DFT results

Crystal & Space group & Functional & Enthalpy of formation [eV/atom] \\
\hline
hexagonal RbYI$_3$ & P6$_3$22 & r2SCAN+rVV10 & -1.50 \\
orthorhombic Mg$_2$Pd & Pnma & DFT (LDA) & -0.53 \\
Li4(BH4)Cl3 & P63mc & DFT-r2SCAN & -1.21 \\
hexagonal MoCoB$_4$ & P$\bar{6}$m2 & DFT-r2SCAN & -0.18 \\
β-niobium(V) oxynitride & - & r2SCAN+rVV10 & -2.05 \\
Rb3BN2 & C2/c & DFT-r2SCAN & -0.49 \\
orthorhombic CoSeCl & Pmmn & r2SCAN+rVV10 & -0.59 \\
hexagonal LiMnSe$_2$ & P$\bar{6}$m2 & DFT-r2SCAN & -0.89 \\
hexagonal Tm$_2$PdSi$_3$ & P6/mmm & DFT-r2SCAN & -0.93 \\
orthorhombic SrMg$_2$Au & Cmcm & DFT-r2SCAN & -0.50 \\
rhombohedral LiBiNb$_2$S$_4$ & R$\bar{3}$m & r2SCAN+rVV10 & -1.25 \\
Pb7O4(BO3)Br3 & C2/c & DFT-r2SCAN & -1.46 \\
K₂AuNbO₄ (potassium gold niobium oxide) & Amm2 & DFT-r2SCAN & -2.09 \\
Zr2Ag2Al & I4/mmm & DFT-r2SCAN & -0.11 \\
Sr2AgPBr2 & P63/mmc & DFT-r2SCAN & -1.62 \\
tetragonal LuZn$_4$ & I4/mmm & DFT-r2SCAN & -0.29 \\
rhombohedral Li$_6$TlSb & R$\bar{3}$m & DFT-r2SCAN & -0.47 \\
PbHfO3 & R3m & DFT-r2SCAN & -2.76 \\
tetragonal Mg$_2$SnS$_4$ & I4/mmm & DFT-r2SCAN & -1.04 \\
cubic LiCaAu$_2$ & Fm$\bar{3}$m & DFT-r2SCAN & -0.65 \\
BaSb2O6 & P-31m & r2SCAN+rVV10 & -2.13 \\
TaWSi & P-62m & DFT-PBE & -0.42 \\
cubic NaPb$_7$S$_8$ & Fm$\bar{3}$m & DFT-PBEsol & -0.58 \\
triclinic KNaB$_2$O$_4$ & P1 & DFT-r2SCAN & -2.43 \\
monoclinic Sr$_3$InGeN$_2$ & P2$_1$/m & r2SCAN+rVV10 & -0.77 \\
hexagonal Zr$_2$Ni$_{12}$P$_7$ & P$\bar{6}$ & DFT-r2SCAN & -0.78 \\
orthorhombic TiPdP & Pnma & DFT-r2SCAN & -0.98 \\
ScNbO4 & I41md & DFT-PBEsol & -3.12 \\
rhombohedral CsCl$_3$ & R$\bar{3}$m & r2SCAN+rVV10 & -1.33 \\
tetragonal YZrGe & I4/mmm & DFT-r2SCAN & -0.79 \\
monoclinic BaBe$_2$(PO$_4$)$_2$ & C2/c & DFT-r2SCAN & -2.93 \\
hexagonal AgGeI$_3$ & P6$_3$22 & r2SCAN+rVV10 & -0.24 \\